scalar-relativistic CCSD(T) run on isolated system of one neutral calcium atom and one neutral lead atom, lowest electronic state found, classical scattering by the repulsive part of the potential, by centre-of-mass energy (remark: not checked against measurements) finished: transport cross section at 100 eV = 5.09 Å², transport cross section at 300 eV = 3.05 Å², transport cross section at 1000 eV = 1.62 Å², transport cross section at 3000 eV = 0.841 Å²
DFT (r2SCAN) run on a-In–Ga–Zn–O with cation ratio In:Ga:Zn = 4:1:1, O atom (bonded to 3 In and 1 Ga; to 2 In and 1 Ga without the defect; 3.67 Å from the defect) at an O vacancy (charge +2; the missing O was bonded to 2 In and 1 Ga; nearest metals In at 2.1 Å, In at 2.2 Å, Ga at 2.2 Å, In at 3.2 Å and In at 3.9 Å) (remark: such values missed their lab check; a learned potential made the glass) finished: C_Q(¹⁷O) = -2.74 MHz, asymmetry parameter η of the electric field gradient tensor = 0.86
HSE06-D3(BJ)//r2SCAN+rVV10 run on clean strained Si(001)-(2×1), ε∥ = +3.0%, reaction Si2H6(g) → SiH3* + SiH3* (dissociative adsorption; the two halves go to facing atoms of two dimer rows) at whichever two nearby dimer atoms give the lowest path (bare Si and bare Si), 2.51 nm² cell (remark: r2SCAN+rVV10 missed its lab check on barriers; a bare dimer is flat rather than buckled in some state; a barrierless path may exist; a spin crossing wasn't calculated; its electronic state is in doubt; on this stretched face a flat dimer may be lower) finished: surface reaction barrier from the adsorbed reactant, E_act = 0.62 eV, ΔETS with reactants at infinite separation as reference = -0.19 eV, reverse activation energy = 2.39 eV, overall activation energy, largest rise from any state to a later one = 0.62 eV
r2SCAN+rVV10 run on HCl adsorbed on bare Ta(110), coverage 0.81 per nm², intact (remark: at best metastable, as a reacted form is lower in r2SCAN+rVV10) finished: adsorption-induced deformation energy of the surface = 0.09 eV, adsorbate deformation energy = 0.00 eV, interaction energy between the distorted adsorbate and distorted surface = -0.44 eV, nonlocal vdW term of the adsorption energy = -0.16 eV, adsorption-induced change in zero-point energy = 0.03 eV, maximum harmonic frequency of the adsorbate = 2766 cm⁻¹
DD-PBE0 on HSE06 geometries run on α-Al2O3, phosphorus on the oxygen site, charge 0, spin 1/2, about C2 symmetry, nucleus: Al with 5 O at 1.79 to 2.14 Å and 1 P at 2.24 Å, 2.24 Å from the atom with the most spin, mean of 2 alike (remark: the isotropic part lacks core polarization) finished: ²⁷Al isotropic hyperfine coupling constant = 59.3 MHz, ²⁷Al dipolar hyperfine coupling b (A∥ = a_iso + 2b) = 6.53 MHz
HSE06 on r2SCAN+rVV10 geometries run on anatase TiO2 (112) (bulk I41/amd, free-standing slab, 6 cation layers), at -2% biaxial strain, bare (remark: not checked against measurements; the k-mesh can miss a band edge) finished: ionisation energy (mean of both faces) = 8.93 eV, average electron affinity (EA) of the top and bottom surfaces = 5.09 eV, computed band gap Eg (counting any surface states) = 3.84 eV
HSE06-D3(BJ)//r2SCAN+rVV10 run on H-covered In0.5Ga0.5P(001)-2×2, reaction SiH4(g) + H* → SiH3* + H2(g) (exchange with a surface group; the molecule's H atom bonds to the surface group's H atom, and the rest of the molecule stays on the surface) at a surface P atom, one H on each dimer, 1.28 nm² cell (remark: not checked against measurements; one random arrangement of the alloy) finished: surface reaction barrier from the adsorbed reactant, E_act = 1.65 eV, ΔETS with reactants at infinite separation as reference = 1.26 eV, reverse barrier height with respect to the products in their adsorbed state = 1.27 eV, maximum uphill energy along the full pathway through desorption, from any state to any later one = 1.65 eV
r2SCAN+rVV10 run on a-HfO2 with an OH site density of 6.7 sites/nm², reaction O-H* + SiMe3(OMe) → O-SiMe3* + MeOH (SiMe3(OMe) = methoxytrimethylsilane), 1.19 nm² cell (remark: this method missed its lab check on barriers; one patch of a glass that a learned potential made) finished: ETS − EIS, with the adsorbed state as initial state (IS) = 1.03 eV, ΔE‡ relative to the separated reactants = -0.24 eV
PBEsol on rescaled r2SCAN geometries run on TaAs (I41md), free-standing 1.72 nm thick (100) film, 10 atomic layers (remark: this method missed its lab check on elements' work functions) finished: Φ = 4.75 eV
r2SCAN+rVV10 run on hydrogenated amorphous silicon nitride (a-SiN:H, 20 at.% H, Si44N62H26 supercell), reaction Si-H + H2S → Si-SH + H2 of one molecule with one Si-H bond, at one 1.47 Å bond picked as typical, with the attacked Si bonded to 1 H and 3 N, and the leaving H to 1 Si, in the product (remark: the glass is a bond-switching model) finished: Si···S separation of the attacked centre and the guest molecule's S = 2.12 Å
transition-state theory on HSE06-D3(BJ)//r2SCAN+rVV10 run on a-SiO2 in the dried state (surface concentration of free OH: 1.4/nm²) with Si sites that are strained and exposed, reaction O-H* + Ru(tmm)(CO)3 → O-Ru(CO)3(tmm·H)* (Ru(tmm)(CO)3 = tricarbonyl(trimethylenemethane)ruthenium) at a full inhibitor layer of aniline (bound by aniline → C6H6N* + H*; 1.4 per nm²), less one molecule per cell,, 1.45 nm² cell, gas at 10 Pa (remark: not checked against measurements; one patch of a glass that a learned potential made; the slab has a lower form; with estimated vibrations) finished: Arrhenius activation energy for reaction from the adsorbed state (250 °C) = 1.09 eV, log10[k(250 °C)/s⁻¹] for the adsorbed precursor state reacting = 2.0, log10(k_−1/s⁻¹) for the reverse step at 250 °C = 0.7, log10 of the one-way (forward) rate per site in s⁻¹ at 250 °C, with no reverse reaction = -5.5
B2GP-PLYP-D3(BJ)//ωB97X-D3(BJ) run on AlBr2⁺ formation from gas-phase AlBr3 (e⁻ + AlBr3 → AlBr2⁺ + Br + 2e⁻) (remark: not checked against measurements) finished: 0 K thermochemical threshold energy = 11.67 eV
RPBE on rescaled PBEsol geometries run on hexagonal Co (#194), cleavage fracture on a (0001) plane decorated with Nb_Co substitutional defects, 4.78 Nb per nm² or 1 per 4 primitive cells of the plane, neutral cell, cut between atomic planes 1.98 Å apart (remark: not checked against measurements) finished: change in work of separation per Nb solute atom vs. the undoped crystal, without surface relaxation = 0.03 eV, σ_max of the rigid traction–separation curve (estimated at the PBEsol peak position) = 28.0 GPa, estimated change in peak cohesive stress (σ_max − σ_max,pure)/σ_max,pure at the PBEsol peak-traction opening = -3.2 %
rev-vdW-DF2 run on EtNH2 adsorbed on Ru(0001), with a full layer of H in fcc hollows, coverage 0.99 per nm², intact finished: shortest N(adsorbate)-Ru(surface) bond length = 2.41 Å
ωB97M(2) with measured sublimation enthalpies and rev-vdW-DF2's formation energy of the solid run on reaction 3 Ir(acac)(CO)2(g) + 5/2 Si2H6(g) → Ir3Si5(s) + 3 CH3C(O)CHCCH2(g) + 3/2 CO2(g) + 9/2 CO(g) + 15/2 H2(g) + 3/2 H2O(g), acac: acetylacetonate (remark: the same calculation in ωB97M-V missed its lab check) finished: ΔHr at 298 K = 2.14 eV
PBEsol on rescaled r2SCAN geometries (VASP) run on cubic InSb (#216), B_In at the ISF on the (111) plane, charge 0 (remark: not checked against measurements; the reference site may not be converged) finished: segregation energy at the site closest to the fault plane (negative = bound) = 0.031 eV, segregation energy at the lowest-energy site near the fault (negative = bound) = 0.001 eV